Computed values

- LaPbSbO6 (space group P312): PET-MAD-S 1.6 (machine-learned potential) mean atomic volume 14.9 Å³ per atom
- tetragonal YCuInAl4 (space group P4/mmm): r2SCAN+SOC E_f -0.27 eV per atom
- orthorhombic ordered Ga0.625Al0.375Sb0.5As0.5 (space group Amm2), -3% uniaxial strain along [100]: PBEsol strain-induced change in total energy 7.140 meV atom⁻¹, uniaxial stress σ (positive in tension) -2.987 GPa
- tetragonal PtPd2Al (space group P4/mmm): r2SCAN (remark: without LO-TO splitting) highest-frequency Γ mode without LO–TO splitting 233 cm^-1
- monoclinic FeNi2Te4 (space group C2/m), +3% biaxial strain in the (001) plane: r2SCAN distance from Fe to its farthest first-shell neighbor 2.846 Å, relative change in the (001) interplanar spacing -1.970 %
- rhombohedral ordered Mg0.2Zn0.8S0.4Se0.6 (space group R3m): r2SCAN mean atomic volume 22.1 Å³ per atom
- trigonal MgCd5Se4Te2 (space group P31m): PBEsol stiffness matrix element C13 33.02 GPa, stiffness matrix element C33 75.73 GPa, stiffness matrix element C44 12.06 GPa, Poisson's ratio νH in the Hill approximation 0.362, polycrystalline P-wave velocity 3.485 km s⁻¹, polycrystalline transverse sound velocity 1.622 km s⁻¹
- rhombohedral AuSiAs (space group R3m): r2SCAN mean atomic volume 22.6 Å³ per atom